Computed values

compound, system, theory, remark, core-level V 2p3/2 binding-energy shift (relative to V bonded to 4 O in gaseous VO(OiPr)3) [eV]
(101) surface of α-cristobalite SiO2 with a single-silanol density of 4.9 nm⁻², "V atom (in C9H22O4V; bonded to 4 O, and to O of the surface) of the adsorbed product of the step O-H* + VO(OiPr)3 → O-V(OH)(OiPr)3*, at a coverage of 0.61/nm²", PBEsol ΔSCF on r²SCAN+rVV10 geometries, not checked against measurements; the product may have lower forms; less sure for a transition metal in a compound, 0.80